With HSE06 with spin-orbit coupling where it matters, at 300 K, we obtain for sodium hexabromorhenate(IV) (Na2ReBr6) (P21/c, monoclinic) (carriers: electrons) (remark: without spin-orbit coupling) a density-of-states mass of the electrons in HSE06 of 4.75 mₑ.

With HSE06 with spin-orbit coupling where it matters, at 300 K, we obtain for MgSnP2 (I-42d) a density-of-states mass of the electrons in HSE06 of 0.17 mₑ.

Calculations on Mg2Ge2As3P (C2) with HSE06 with spin-orbit coupling where it matters, at 300 K yield a density-of-states mass of the electrons in HSE06 of 0.15 mₑ.

Calculations on ZnInON (Pca21) with HSE06 with spin-orbit coupling where it matters, at 300 K yield a density-of-states mass of the electrons in HSE06 of 0.14 mₑ.

With HSE06 with spin-orbit coupling where it matters, at 300 K, we obtain for HgGa2Se3 (P21/m) a density-of-states mass of the electrons in HSE06 of 1.12 mₑ.

With HSE06 with spin-orbit coupling where it matters, at 300 K, we obtain for Ru2Ge3 (P-4c2) a density-of-states mass of the electrons in HSE06 of 4.41 mₑ.

Calculations on BaIn2Te4 (Cccm) with HSE06 with spin-orbit coupling where it matters, at 300 K yield a density-of-states mass of the electrons in HSE06 of 0.28 mₑ.

With HSE06 with spin-orbit coupling where it matters, at 300 K, we obtain for Ga2Ge2O7 (P21/c, monoclinic) a density-of-states mass of the electrons in HSE06 of 0.32 mₑ.

With HSE06 with spin-orbit coupling where it matters, at 300 K, we obtain for chalcopyrite AgAlSe2 (I-42d) a density-of-states mass of the electrons in HSE06 of 0.17 mₑ.

With HSE06 with spin-orbit coupling where it matters, at 300 K, we obtain for AgIn2PSe2 (I-4m2, tetragonal) a density-of-states mass of the electrons in HSE06 of 0.09 mₑ.

Calculations on SrAg2GeS4 (I222) with HSE06 with spin-orbit coupling where it matters, at 300 K yield a density-of-states mass of the electrons in HSE06 of 0.27 mₑ.

With HSE06 with spin-orbit coupling where it matters, at 300 K, we obtain for defect chalcopyrite CdIn2Te4 (I-4) a density-of-states mass of the electrons in HSE06 of 0.14 mₑ.

With HSE06 with spin-orbit coupling where it matters, at 300 K, we obtain for Nb2SbO6F (Imma, orthorhombic) a density-of-states mass of the electrons in HSE06 of 0.63 mₑ.

With HSE06 with spin-orbit coupling where it matters, at 300 K, we obtain for GeAs4Se7 (P-3m1, trigonal) a density-of-states mass of the electrons in HSE06 of 0.21 mₑ.

With HSE06 with spin-orbit coupling where it matters, at 300 K, we obtain for defect chalcopyrite cadmium aluminum selenide a density-of-states mass of the electrons in HSE06 of 0.22 mₑ.

Calculations on AgZn2GaTe4 (Cm, monoclinic) with HSE06 with spin-orbit coupling where it matters, at 300 K yield a density-of-states mass of the electrons in HSE06 of 0.14 mₑ.

Calculations on AuGeAs (C2, monoclinic) with HSE06 with spin-orbit coupling where it matters, at 300 K yield a density-of-states mass of the electrons in HSE06 of 0.34 mₑ.

With HSE06 with spin-orbit coupling where it matters, at 300 K, we obtain for chalcopyrite MgSnAs2 (carriers: electrons) a density-of-states mass of the electrons in HSE06 of 0.09 mₑ.

Calculations on In7Te10 (R32) with HSE06 with spin-orbit coupling where it matters, at 300 K yield a density-of-states mass of the electrons in HSE06 of 0.44 mₑ.

Calculations on Ag2CdGeSe4 (Pna21, orthorhombic) (carriers: electrons) with HSE06 with spin-orbit coupling where it matters, at 300 K yield a density-of-states mass of the electrons in HSE06 of 0.12 mₑ.

With HSE06 with spin-orbit coupling where it matters, at 300 K, we obtain for MgZn2Se3 (Cmc21, orthorhombic) a density-of-states mass of the electrons in HSE06 of 0.16 mₑ.

With HSE06 with spin-orbit coupling where it matters, at 300 K, we obtain for Ag2MgSiS4 (Pc, monoclinic) (carriers: electrons) a density-of-states mass of the electrons in HSE06 of 0.25 mₑ.

Calculations on AgInSnSe4 (I-4, tetragonal) with HSE06 with spin-orbit coupling where it matters, at 300 K yield a density-of-states mass of the electrons in HSE06 of 0.18 mₑ.

Calculations on NaBiO2 (C2/c, monoclinic) with HSE06 with spin-orbit coupling where it matters, at 300 K yield a density-of-states mass of the electrons in HSE06 of 0.54 mₑ.